Computed values

formula; symmetry; functional; remark; ΔH_mix relative to BeCu2SnTe4 (I-4) and BeAg2SnTe4 (I-4) [meV/atom]
AgBeCuSnTe4; I-4; r²SCAN+SOC; doubtful: it includes the strain energy of another functional's geometry; 3.225